SrSn3As4 (space group R-3m)
functional: r²SCAN+rVV10
E_form: -0.4 eV per atom

SrGaF (space group Cmcm)
functional: DFT (r2SCAN)
E_form: -2.3 eV per atom

CaZn2Si2 (space group I4/mmm)
functional: DFT (r2SCAN)
E_form: -0.3 eV per atom

La2NCl (space group R-3m)
functional: DFT (r2SCAN)
E_form: -1.9 eV per atom

YRu2B2 (space group I4/mmm)
functional: DFT (r2SCAN)
E_form: -0.6 eV per atom

Sc2Zr2N2S3 (space group R-3m)
functional: DFT (r2SCAN)
E_form: -2.0 eV per atom

Cs2AgCl4 (space group I4/mmm)
functional: vdW-DF3-opt2
E_form: -1.5 eV per atom

YRu2RhB (space group P4/mmm)
functional: DFT (PBEsol)
E_form: -0.4 eV per atom

Th2SnPo (space group R3m)
functional: DFT (r2SCAN)
E_form: -0.8 eV per atom

Rb2K2BeAs2 (space group R-3m)
functional: DFT (r2SCAN)
E_form: -0.5 eV per atom

YNiB2 (space group Pnma)
functional: DFT (r2SCAN)
E_form: -0.5 eV per atom

PbLaO2I (space group Cmcm)
functional: hybrid DFT (HSE06)
E_form: -2.2 eV per atom